Formula; Space group; System; Method; Result
AuIr3LaB; P6/mmm; -; r2SCAN meta-GGA; "spectral width of the hyperbolic regime 0.00 eV; absorptive part ε2 of the interband dielectric function averaged from 800 to 2500 nm 42"
HfTl3F7; R3m; -; r2SCAN meta-GGA; "thallium 6s occupation number per atom 1.8; normalized first moment of the occupied Tl 6s projected density of states about the VBM -1.81 eV; thallium 6p occupation number per atom 0.5; normalized first moment of the occupied Tl 6p projected density of states about the VBM -2.90 eV; hafnium 5d occupation number per atom 1.4; normalized first moment of the occupied Hf 5d projected density of states about the VBM -3.92 eV"
TiGeO4; P2_1/c; -; r2SCAN meta-GGA; "avg. Bader charge (Ti) 2.40 e; avg. Bader charge (Ge) 2.58 e; avg. Bader charge (O) -1.25 e"
AmKRb2Cl6; R-3m; -; r2SCAN+rVV10; "VBM offset between the two spin channels 1.75 eV; opposite-spin CBM relative to the overall CBM 2.55 eV"
Os2Sr6ON6; R-3; -; HSE06 hybrid DFT; calculated bandgap 0.45 eV
Mn2CdBr6; C2/m; -; r2SCAN+U+rVV10; "avg. Bader vol. (Cd) 16.6 Å3; avg. Bader vol. (Mn) 12.2 Å3; avg. Bader vol. (Br) 34.4 Å3"
Cu6SrSb4; P-6; Sb-121 Mossbauer data; r2SCAN meta-GGA; ⟨δ⟩ relative to InSb -0.53 mm/s
CoCrB2O6; R-3; -; GW (G₀W₀@r2SCAN); calculated bandgap 2.83 eV
Eu3MnAlS7; P63; -; r2SCAN meta-GGA; "magnetic moment at the Eu site 6.50 μ_B; magnetic moment at the Mn site 3.49 μ_B"
NiCa2C2; C2/c; -; r2SCAN meta-GGA; volume per atom 17.1 Å³/atom
Nb3Rh3Pt2; Pmmm; -; r2SCAN meta-GGA; "avg. Bader charge (Nb) 1.25 e; avg. Bader charge (Rh) -0.52 e; avg. Bader charge (Pt) -1.10 e"
ThLiKBr6; P-31c; -; r2SCAN+rVV10 shifted to the HSE06 gap; "static refractive index n(0) 1.76; ε∞ 3.09; optical constant n at 589 nm 1.79; zero-frequency electronic birefringence Δn(0) 0.016; birefringence at 589 nm 0.018; Abbe number Vd 33"
K2PuBr5; Pnma; -; r2SCAN+U; net magnetization 0.62 μB per atom
Ir2CaGe2; I4/mmm; -; r2SCAN meta-GGA; "interband ε2 at 3 eV 10; interband ε2 at 5 eV 8.3"
CrCl2F4; C2/m; -; r2SCAN+rVV10; "spectral width of the hyperbolic regime 1.80 eV; absorptive part ε2 of the interband dielectric function averaged from 800 to 2500 nm 0.43"
Cs2UBr4F2; C2/m; -; r2SCAN+U; "electron effective mass mn* (density of states) 24 mₑ; effective density of states in the conduction band at 300 K 3e+21 cm⁻³; energy distance to the next-lowest conduction band with the same spin orientation 0.00 eV; opposite-spin CB edge relative to the overall CB minimum 0.64 eV; valence-band hole effective mass 6.8 mₑ; m*_DOS,h 3.2 mₑ"